3R-calcium disilicide by GGA-PBEsol (remark: doubtful) -> in-plane Drude plasma frequency 2.154 eV
rock-salt yttrium arsenide (Fm-3m, cubic), -3% isotropic strain within the (001) plane by r²SCAN (remark: doubtful) -> in-plane Drude plasma frequency 2.133 eV
Zr2TiC3 (P-3m1, trigonal) by GGA-PBEsol (remark: doubtful) -> in-plane Drude plasma frequency 3.223 eV
TaAs (tantalum arsenide) (P-6m2, hexagonal) by GGA-PBEsol (remark: doubtful) -> in-plane Drude plasma frequency 1.574 eV